{"compound": "orthorhombic Au5Ag", "space_group": "Cmmm, orthorhombic", "method": "r2SCAN", "cell parameter a [Å]": 4.132, "lattice parameter b [Å]": 12.27, "c-axis length [Å]": 4.139, "mass density [g/cc]": 17.29, "mean NN distance [Å]": 2.901, "minimum interatomic distance [Å]": 2.898}
{"compound": "MnCo4Ga3", "space_group": "Pmmm", "method": "r2SCAN", "remark": "doubtful", "cell parameter a [Å]": 2.946, "lattice parameter b [Å]": 3.998, "c-axis length [Å]": 7.980}